Simulation summary

amorphous HfO2 with 6.7 × 10¹⁴ F atoms/cm², reaction F* + HfCl4 → Cl* + HfFCl3 at a full inhibitor layer of aniline (bound by aniline → aniline*; 3.3 per nm²), 1.19 nm² cell by HSE06-D3(BJ)//r2SCAN+rVV10 (remark: not checked against measurements; one patch of a glass that a learned potential made; the slab has a lower form) → reaction energy from the separated reactants to the adsorbed products -0.73 eV, energy of the separated products relative to the separated reactants -0.06 eV
clean (110) surface of tungsten, reaction CHO2* + H2 → HCOOH + H* at a full inhibitor layer of HCOOH (bound by HCOOH → CHO2* + ½ H2; 7.4 per nm²), 1.48 nm² cell by RPBE//r2SCAN+rVV10 (remark: r2SCAN+rVV10 missed its lab check on layers' densities and losses; a higher saddle may lie on the way) → activation barrier relative to the adsorbed state 0.95 eV, transition-state level, with the zero of energy at the separated reactants 0.98 eV
clean TiN(100) surface, reaction ZrCp(NMe2)3 → Zr(C5H5)(NMe2)2* + NMe2* (ZrCp(NMe2)3 = (cyclopentadienyl)tris(dimethylamido)zirconium) at a full inhibitor layer of aniline (bound by aniline → C6H6N* + ½ H2; 4.5 per nm²), 1.78 nm² cell by optB88-vdW//r2SCAN+rVV10 (remark: not checked against measurements; from a constrained structure, not a true saddle; the inhibitors move aside, over an unknown barrier) → transition-state level, with the zero of energy at the separated reactants 4.08 eV, transition-state energy difference between the inhibited and uninhibited surfaces (inhibited − uninhibited, each at its best site) 5.51 eV
methylated amorphous SiO2 (a model of SiOCH), with 2.8 Si-CH3 and 1.4 OH per nm², carrying the product of O-H* + Mo(NMe2)4 → O-Mo(NMe2)3* + HNMe2, reaction Mo(NMe2)3* + H2 → MoH(NMe2)2* + HNMe2, 1.45 nm² cell by HSE06-D3(BJ)//r2SCAN+rVV10 (remark: not checked against measurements; one patch of a glass that a learned potential made; the reference surface isn't in its lowest form; the reference surface relaxed to a lower form; the slab may have a lower form) → transition-state level, with the zero of energy at the separated reactants 1.00 eV
clean (111) surface of copper, reaction HfCl4 → HfCl3* + Cl* at a full inhibitor layer of benzoic acid (bound by PhCOOH → C7H5O2* + ½ H2; 5.4 per nm²), less one molecule per cell,, 1.48 nm² cell by r2SCAN+rVV10 (remark: not checked against measurements; the inhibitors move aside, over an unknown barrier) → reaction energy from the separated reactants to the adsorbed products -0.56 eV
bare Ru(0001), bis(ethylcyclopentadienyl)ruthenium adsorbed on a full inhibitor layer of (tert-butyl)(dimethylamino)dimethylsilane (bound by SiMe2(tBu)(NMe2) → SiC8H20N* + ½ H2; 1.9 per nm²), less one molecule per cell,, 1.57 nm² cell, gas at 10 Pa by transition-state theory on r2SCAN+rVV10 (remark: not checked against measurements; the inhibitors move aside, over an unknown barrier; with estimated vibrations) → log10 of the equilibrium fractional coverage by the intact molecule at 250 °C, ignoring reactions 0.0